DFT results

| formula | symmetry | system | theory | remark | result |
|---|---|---|---|---|---|
| glassy InGaZnO₄ | - | Zn atom (neighbours O at 1.85, 1.90 and 2.00 Å; nearest metal Zn at 3.00 Å; 2.04 Å from the defect) at an O vacancy (charge +2; the missing O was bonded to 1 Ga and 2 Zn; nearest metals Zn at 2.0 Å, Zn at 2.0 Å, Ga at 2.6 Å, Ga at 2.9 Å and In at 3.7 Å) | LAK ΔSCF on r²SCAN geometries | not checked against measurements; a learned potential made the glass; includes a lasting rearrangement of the glass; without the cell's charged background, about 0.2 eV higher per unit of positive charge | Zn 2p chemical shift in binding energy, referenced to the average of all Zn sites in the defect-free film 0.93 eV |
| Ta(NMe2)5 adsorbed on bare C54-TiSi2(001) | - | non-dissociative adsorption, θ = 0.64 nm⁻² | r²SCAN+rVV10 | the thin slab distorts; the surface is metastable, as it has a lower form; at best metastable, as a reacted form is lower in r2SCAN+rVV10 | shortest adsorbate–surface C–Ti distance 2.72 Å; shortest adsorbate–surface H–Ti distance 2.20 Å; maximum change in C–H bond length upon adsorption 0.020 Å; maximum change in Ta–N bond length upon adsorption 0.017 Å; maximum change in C–N bond length upon adsorption -0.013 Å |
| hydroxylated (101) surface of α-cristobalite SiO₂, 4.9 OH nm⁻², all single silanols | - | reaction O-Hf(C5H5)(NMe2)2* + NH3 → O-Hf(C5H5)(NH2)(NMe2)* + HNMe2 (co-reactant's ligand exchange; following O-H* + HfCp(NMe2)3 → O-Hf(C5H5)(NMe2)2* + HNMe2; the grafted Hf is bonded to one O of the surface), 1.63 nm² supercell | transition-state theory on r²SCAN+rVV10 | this method missed its lab check on barriers; a higher saddle may lie on the way; a lower path may exist | log10 of the rate constant in s⁻¹ from the adsorbed state at 300 °C 3.2; log10 of the rate constant in s⁻¹ from the adsorbed state at 400 °C 4.5 |
| polar orthorhombic (Pca21) Hf0.5Zr0.5O2 with Gd on 6.25% of the cation sites and compensating vacancies on 1.56% of the O sites | - | (001) film at +1% biaxial strain, one quasi-random Hf15Zr15Gd2O63 cell, uniform polarization reversal with the polar and spacer layers swapping roles | r²SCAN+rVV10 | 4f levels left out | average volume per cation in the transition-state structure 34.70 Å^3; computed band gap (at the transition state) 3.8 eV |
| beta-Si3N4 | P63/m | P on N's site, charge 0, on the N site with 3 Si at 1.73 to 1.74 Å, atom: Si with 3 N at 1.72 to 1.74 Å and 1 P at 2.10 Å, 2.1 Å from the defect | r2SCAN | - | ground-state Bader charge of Si 2.91 e; change in Si Bader charge relative to the perfect crystal -0.17 e |
| CSL Σ=3 asymmetric tilt boundary in fcc Cu, with (771) of one grain facing (113) of the other and a common [11̄0] tilt axis | - | - | LAK + Landauer transport | the same calculation in r2SCAN missed its lab check | Sharvin-corrected specific resistance 0.100 fΩ m²; mean electron reflection probability for incidence from the (771) grain 11.7 %; mean electron reflection probability for incidence from the (113) grain 8.96 %; area-normalized Landauer conductance 1.031 ×10¹⁵ S/m² |
| gaseous Ni(MeCp)F | - | name: fluoro(methylcyclopentadienyl)nickel | r²SCAN-D4//ωB97X-D3(BJ) | not checked against measurements; the double hybrid and the other functionals disagree | E(neutral) − E(anion) with both at the neutral equilibrium geometry 0.85 eV; EA (adiabatic) 1.02 eV; E(neutral) − E(anion) at the anion's equilibrium geometry 1.66 eV |
| bare W(110) surface | - | reaction Mo(NtBu)2(NMe2)2 → Mo(NtBu)2(NMe2)* + NMe2* (Mo(NtBu)2(NMe2)2 = bis(tert-butylimido)bis(dimethylamido)molybdenum) at a full inhibitor layer of butanal (bound by butanal → C4H7O* + ½ H2; 4.0 per nm²), less one molecule per cell,, surface cell area 1.48 nm² | r²SCAN+rVV10 | not checked against measurements; the inhibitors move aside, over an unknown barrier | energy of the transition state with respect to the separated reactants 0.77 eV; activation barrier relative to the adsorbed state 1.87 eV; shift of the transition-state energy by the inhibitor, inhibited less uninhibited surface, each at its best site 6.21 eV; ΔE_rxn (separated reactants → adsorbed products) -0.65 eV |
| SiClOC(CH₃)(CHC(CH₃)(O))* → acac* + SiCl* on Co/Si-terminated CoSi(100) | - | acac: acetylacetonate | RPBE//rev-vdW-DF2 | the saddle has no imaginary mode on a rigid slab | energy barrier for the surface reaction from the adsorbed initial state 0.40 eV |
| N impurity at the coincidence interface of (111)-oriented Cu and (0001)-oriented Ru | - | solute coverage 1 atom per 0.72 nm², 13:12 coincidence cell, 16.1° rotation, Ru strained -2.7% and -2.7% | PBEsol | the same calculation in r2SCAN missed its lab check; an idealized interface, with no sites tried inside the Ru; the conductor would break within itself first | free-surface minus interface segregation energy per solute atom (Rice-Wang, negative = embrittling), with the solute on the Cu fracture surface 1.06 eV |
| a-InGaZnO (In:Ga:Zn = 2:1:1) | - | O atom (neighbours In at 2.13 Å (which has 5 O), In at 2.16 Å (5 O), Ga at 2.20 Å (5 O), In at 2.33 Å (5 O); 2.44 Å from the defect) at an O vacancy (charge +2; the missing O was bonded to 4 In; nearest metals In at 2.1 Å, In at 2.5 Å, In at 2.6 Å, In at 2.7 Å and Zn at 3.6 Å) | HSE06 ΔSCF on r²SCAN geometries | not checked against measurements; a learned potential made the glass; without the cell's charged background, about 0.2 eV higher per unit of positive charge | O 1s chemical shift in binding energy, referenced to the average of all O sites in the defect-free film 0.31 eV |
| elementary step Al(CH₃)₂Cl* → Al(CH₃)₂* + Cl* over Al/Ni-terminated NiAl(110) with 12.8 Al adatoms per nm² | - | supercell area of 0.94 nm² | harmonic transition-state theory on optB88-vdW//rev-vdW-DF2 | the same calculation in rev-vdW-DF2 missed its lab check on clean surfaces' barriers; may be too fast, as any rise to the separated fragments isn't counted; further bonds break past the saddle | log10(kf/s⁻¹) at 200 °C 8.7; log10(kf/s⁻¹) at 300 °C 9.4; log10(kf/s⁻¹) at 400 °C 9.8; base-10 logarithm of the reactive sticking coefficient at 300 °C 0.0 |
| clean (100)-oriented TiN surface | - | reaction Hf(NEtMe)4 → Hf(NEtMe)3* + NEtMe* (Hf(NEtMe)4 = tetrakis(ethylmethylamido)hafnium), surface cell area 1.16 nm² | rev-vdW-DF2//r²SCAN+rVV10 | not checked against measurements | ΔE_rxn (separated reactants → adsorbed products) -1.92 eV |
| SiMe2(NMe2)2 adsorbed on hydroxylated wurtzite ZnO(10-10), with 3.0 terminal OH, 3.0 bridging OH and 3.0 H2O per nm² | - | non-dissociative adsorption, θ = 0.75 nm⁻² | HSE06-D3//r²SCAN+rVV10 | not checked against measurements | adsorption energy (negative if bound) -0.79 eV |
| a vacancy of S in free-standing monolayer MoS2 (2H) under 2% biaxial compression | - | - | dielectric-dependent range-separated hybrid r²SCAN | a charge is only barely stable | favoured charge state q for EF in the middle of the gap 0.00 e; upper limit of the stable charge-state range 1 e; lower limit of the stable charge-state range -1 e |
| the gas-phase reaction BH2(OiPr) → BH3 + Me2CO | - | - | transition-state theory on PBE0-D3(BJ) | not checked against measurements; the saddle lies below the separated products | lg(k∞/s⁻¹) at T = 200 °C -6.0; lg(k∞/s⁻¹) at T = 300 °C -2.5; lg(k∞/s⁻¹) at T = 400 °C 0.0 |